First-principles data

## hydroxylated (-111) surface of monoclinic ZrO2 with 4.5 bridging OH groups per nm², surface Zr atom (bonded to 6 O, and to N of the adsorbate; 1.5 Å below the adsorbate-free surface's top heavy atom; one of 2 alike) beside intact adsorbed ZrCp(NMe2)3, coverage 0.75 per nm²
HSE06 ΔSCF on r²SCAN+rVV10 geometries results
remark: its lab check passed, but had no case like this; partly dissociated, with a bond stretched by over 18%; a bond of the surface opens; less sure for a transition metal in a compound
Zr 3d5/2 chemical shift referenced to the substrate's own Zr 3d5/2 line: -0.02 eV